Simulation summary

r2SCAN+rVV10 gives RbFeSe2 (space group I-4m2) a density of 4.65 g/cm³ and a cohesive energy of 3.64 eV/atom.
r2SCAN meta-GGA predicts that YIr2 (space group P6_3/mmc) has a density of 14.71 g/cm³, a cohesive energy of 6.99 eV/atom and a states at Fermi level of 0.226 per eV per atom.